Simulation summary

Calculations on AlN (aluminum nitride) (F-43m, cubic) (-1% strain applied along the [110] axis) with optB88-vdW yield an energy relative to the unstrained cell of 1.087 meV/atom and a uniaxial stress, positive in tension of -3.321 GPa. With r2SCAN, we obtain for Y3SiC (Pm-3m, cubic) an energy of formation of -0.6 eV/atom. Calculations on Cd3SSe2 (Cm, monoclinic) with r2SCAN yield a volume of 28 Å³/atom. With PBEsol, we obtain for AlRh (I4_1/amd, tetragonal) a density of states within about 0.2 eV of the Fermi level of 0.815 states/eV per atom, a mean Fermi velocity of 4.011 10⁵ m/s, a Drude plasma energy (mean over directions) of 5.441 eV, a Drude plasma energy (in the basal plane) of 5.805 eV, a Drude plasma energy (along c) of 4.629 eV and a resistivity times mean free path, ρλ (mean over directions) of 7.724 10⁻¹⁶ Ω m². With PET-OMAD-S (machine-learned potential), we obtain for RhPSe (P213) a longitudinal speed of sound in a polycrystal of 6.064 km/s, a transverse speed of sound in a polycrystal of 3.489 km/s and an elastic Debye temperature of 457.4 K. With HISS, we obtain for SrY2F8 (C2/m) a theoretical smallest direct gap of 10.62 eV. With PET-OMat-S (machine-learned potential), we obtain for In2Al2PSb3 (R3m) (-3% biaxial strain in the (0001) plane, other dimensions held) an energy relative to the unstrained cell of 19.23 meV/atom and a mean in-plane stress, positive in tension of -3.551 GPa. With HSEsol, we obtain for HfZrWC2 (R3m, rhombohedral) a volume of 13 Å³/atom. Calculations on KY2NbO6 (R3, rhombohedral) with PBEsol yield an elastic constant C33 of 151.6 GPa, an elastic constant C44 of 43.42 GPa, a Poisson's ratio (Hill average) of 0.315, a longitudinal speed of sound in a polycrystal of 6.179 km/s, a transverse speed of sound in a polycrystal of 3.213 km/s and an elastic Debye temperature of 439.6 K. Calculations on delta-Pd2Al3 with HISS (remark: without LO-TO splitting) yield a top optical phonon of 337 cm-1. With r2SCAN, we obtain for GeSi3O8 (Cmmm, orthorhombic) a lowest optical phonon at the zone centre (negative if imaginary) of 214.7 cm⁻¹, a mean lattice thermal conductivity at 300 K of 47.77 W/(m K) and a mean lattice thermal conductivity at 300 K with a single isotope of each element of 49.71 W/(m K). With LDA, we obtain for Ga2In2As3Sb (Fmm2, orthorhombic) a volume of 26 Å³/atom.